Simulation summary

## (001) CsUVO6 surface [P21/c], O termination above O and U, from the bulk band edges
HSE06 results
electron affinity: 3.2 eV

## HfSiO4 [I41/amd], Hf self-interstitial, at the chemical potential limit most favorable to the defect
r2SCAN with HSE06 band edges results
formation energy with Fermi level at valence band top (charge -3): 27.20 eV
formation energy with Fermi level at valence band top (charge -4): 35.22 eV

## Sn2WO5 [P21/c]
r2SCAN+rVV10 results
formation energy: -1.9 eV per atom

## GdPSe3S [P-1]
r2SCAN+rVV10 results
layer thickness between outermost nuclei: 5.62 Å
layer spacing in the crystal: 7.07 Å
shortest contact between layers: 3.64 Å